{"formula": "Sr4PBiO", "sg": "I4mm", "xc": "PBEsol", "calculated smallest direct gap [eV]": 1.012}
{"formula": "orthorhombic ordered Sc0.75In0.25N", "sg": "Pmmn, #59", "xc": "r2SCAN", "calculated smallest direct gap [eV]": 1.027}
{"formula": "stannite CuZn2InS4", "sg": "I-42m, #121", "case": "+1.6% strain applied along the [110] axis", "xc": "HSE06", "calculated smallest direct gap [eV]": 2.027, "energy relative to the unstrained cell [meV/atom]": 1.357, "uniaxial stress, positive in tension [GPa]": 1.305}
{"formula": "rhombohedral ordered Mg0.2Cd0.4Hg0.4Te", "sg": "R3m, #160", "xc": "HSE06", "calculated smallest direct gap [eV]": 0.853}
{"formula": "orthorhombic ordered Cd0.4Hg0.4Zn0.2Te", "sg": "Imm2, #44", "xc": "LAK", "calculated smallest direct gap [eV]": 0.525}
{"formula": "orthorhombic TiSi3O8", "sg": "Cmmm, #65", "xc": "HSE06", "calculated smallest direct gap [eV]": 3.613}
{"formula": "monoclinic InGa6P4Sb3", "sg": "Cm, #8", "xc": "B1WC", "calculated smallest direct gap [eV]": 0.760}
{"formula": "orthorhombic ordered In0.25Al0.75P", "sg": "Pmm2, #25", "xc": "MN15-L", "calculated smallest direct gap [eV]": 1.847}
{"formula": "monoclinic ordered In0.5Al0.25Ga0.25S", "sg": "Cm, #8", "case": "under biaxial strain of -0.5% in the (010) plane", "xc": "HLE17", "calculated smallest direct gap [eV]": 1.964}
{"formula": "tetragonal ordered AlP0.75As0.25", "sg": "P-4m2, #115", "case": "under biaxial strain of +2% in the (001) plane", "xc": "LDA (VWN)", "calculated smallest direct gap [eV]": 1.223}
{"formula": "In4AlPAs4", "sg": "I-4m2", "xc": "r2SCAN", "calculated smallest direct gap [eV]": 0.673}
{"formula": "monoclinic Ag2CuGaF6", "sg": "C2/m, #12", "xc": "HSE06", "remark": "doubtful: it relaxed to a cell whose proportions differ from the given one's by over 8%", "calculated smallest direct gap [eV]": 2.795, "hole mass (harmonic mean over directions) [m_e]": 4.235}